Calculated properties

## low-density non-crystalline InGaZnO4 (mass density 4.75 g/cm³), O atom (bonded to 2 In and 1 Ga at 1.91 to 2.14 Å), defect-free, quenched sample 2
HSE06 on r2SCAN geometries results
remark: such values missed their lab check; a learned potential made the glass
¹⁷O quadrupole coupling constant (C_Q): 4.29 MHz

## SiO2 on the {0001} faces of 4H-SiC, O atom (bonded to 1 H at 0.96 Å and 1 Si at 1.60 Å with an angle of 120°; 3.9 Å from the defect's centre; 3.4 Å into the amorphous SiO2 from the interface at the Si face (0001) of 4H-SiC) at interstitial H (charge -1; 4.7 Å into the amorphous SiO2 from the interface at the C face (000-1) of 4H-SiC) in a stack
HSE06 results
remark: one small model of the interface
IAO partial charge on O in the ground state: -0.85 e

## scandium trialuminide (Al3Sc) (Pm-3m), P_{i} diffusion, under 1 bar each of PH3 and H2, as if the solution stayed dilute and no compound formed
r2SCAN + harmonic transition-state theory results
remark: not checked against measurements
common logarithm of the permeability coefficient in atoms per metre per second at 100 °C: -26.6
common logarithm of the permeability coefficient in atoms per metre per second at 400 °C: -4.4
common logarithm of the permeability coefficient in atoms per metre per second at 800 °C: 6.1

## gaseous SiF3(OiPr), name: trifluoro(isopropoxy)silane
ωB97M-V//ωB97X-D3(BJ) results
remark: the ion is at best metastable
Si(3p) character of the attached electron's orbital at the anion's equilibrium geometry: 32 %
Si(3s) character of the attached electron's orbital at the anion's equilibrium geometry: 32 %
F(2p) character of the attached electron's orbital at the anion's equilibrium geometry: 19 %
proportion of the added electron's orbital lying outside the occupied shells of the free atoms at the optimized anion geometry: 10 %
r_rms of the extra electron's orbital in the relaxed anion: 1.8 Å

## hydrogenated amorphous silicon carbonitride (SiCN:H) with 39% H (modelled as Si36N22C28H54), reaction Si-CH3 + HCl → Si-Cl + CH4 of one molecule with one Si-CH3 bond, at one 1.86 Å bond picked as typical, with the attacked Si bonded to 2 N and 2 C, and the leaving C to 3 H and 1 Si at angles of 110°, 110° and 113° to the bond
PBE0-D3(BJ) on r2SCAN+rVV10 geometries results
remark: the same calculation in r2SCAN+rVV10 missed its lab check on reaction energies; the glass is a bond-switching model
energy change on reaction (starting from the free gas and the empty glass, by-product lost to the gas phase, negative if energetically favoured): -1.25 eV

## hafnium dioxide (HfO2) (Pca2_1), Na_{i} center, with the pure elements as reservoirs
HSE06 results
remark: a lower state may be missing; not checked against measurements
defect formation energy with E_F halfway between the VBM and CBM: 2.58 eV
stable charge state q at midgap E_F: 1 e
defect formation energy of the +1 charge state for E_F at the valence band edge: -0.46 eV

## α-quartz SiO2(0001) with 9.7 F per nm², recoil ejection of SiF2 from the surface, kick along the outward normal to the group SiF2 as a whole, which has 2 Si-O bonds to the surface and whose Si lies 1.29 Å below the highest atom, 1.44 nm² cell at 0 K, one trajectory after a recoil of 17.83 eV
r2SCAN molecular dynamics results
remark: may be off, as the trajectory didn't conserve energy well
potential energy gain after 7.5 fs: 2.38 eV
potential energy gain after 16.46 fs: 5.76 eV
potential energy gain after 26.15 fs: 8.61 eV
potential energy gain after 42.21 fs: 11.28 eV
potential energy gain after 79.44 fs: 14.18 eV
potential energy gain after 157.06 fs: 12.04 eV

## gas-phase dissociation SiCl(OMe)3⁻ → SiCl(OMe)2 + OCH3⁻
ωB97M-V//ωB97X-D3(BJ) results
remark: not checked against measurements; the ion is at best metastable
energy of dissociation at 0 K: 3.01 eV